Calculated properties

non-crystalline InGaZnO4 formed by cooling at 3 kelvin per picosecond, O atom (bonded to 1 In, 1 Ga and 1 Zn; 3.40 Å from the defect) at an O vacancy holding one H (charge +1; as H on metal; the missing O was bonded to 1 Ga and 2 Zn; nearest metals Ga at 1.5 Å, Zn at 2.0 Å, Zn at 2.6 Å, Ga at 2.9 Å and Ga at 2.9 Å) by r2SCAN (remark: not checked against measurements; a learned potential made the glass; includes a lasting rearrangement of the glass; without the cell's charged background, about 0.2 eV higher per unit of positive charge; with the core hole its sign may differ) → initial-state contribution to the O 1s binding energy shift from the average over O atoms in the defect-free film -0.57 eV, initial-state oxygen 1s core-electron binding energy minus that of the same atom without the defect -0.14 eV